First-principles data

Σ5(310) GB in W with interstitial H at site 1 by LDA (SIESTA, unrelaxed, basis: double-ζ polarised) => resistance-area product 0.9981 fΩ m²
Cu Σ3(112) grain boundary by LDA (CP2K, unrelaxed, basis: double-ζ polarised, mesh ang: 28, reach ang: 12, transmission mesh ang: 130) => resistance-area product 0.106 fΩ m²
a Σ11(113) grain boundary in Cu with C in hole 1 and C for its roomy atom, in a 3-fold cell by r2SCAN (CP2K, on a learned potential's structure) => resistance-area product 0.6207 fΩ m²
second configuration of the (10-14) grain boundary in ruthenium by LDA (CP2K, unrelaxed, minimal basis) => resistance-area product 0.3879 fΩ m²
Σ5(310) GB in Cu with interstitial S at site 1 by LDA (CP2K, unrelaxed, minimal basis) => resistance-area product 0.7423 fΩ m²
a Σ11(113) grain boundary in Cu with B in hole 1 and H in hole 2 by r2SCAN (our DFT code, on a learned potential's structure) => resistance-area product 0.8757 fΩ m²
C-doped Ru (10-12) grain boundary (dopant at interstitial position 1, large-volume Ru site vacant, cell enlarged 2-fold) by LDA (SIESTA, unrelaxed, basis: double-ζ polarised) => resistance-area product 0.6221 fΩ m²
a Σ5(310) grain boundary in Cu with Si for its tight atom by r2SCAN (our DFT code, on a learned potential's structure, lead ang: 30, transmission mesh ang: 180) => resistance-area product 0.4188 fΩ m²
a (10-11) grain boundary in Ru with S in hole 1 by r2SCAN (our DFT code, on a learned potential's structure) => resistance-area product 0.6985 fΩ m²
Σ5(310) boundary in molybdenum modeled in a 3-fold cell with an interstitial carbon impurity at site 2 by r2SCAN (CP2K, on a learned potential's structure) => resistance-area product 0.8568 fΩ m²
Σ3(111) grain boundary in Rh with P at interstitial site 1 by r2SCAN (our DFT code, on a learned potential's structure) => resistance-area product 0.9724 fΩ m²
O-substituted (10-11) grain boundary of Ru (large-volume site) by LDA (SIESTA, on a learned potential's structure, single-ζ) => resistance-area product 0.9997 fΩ m²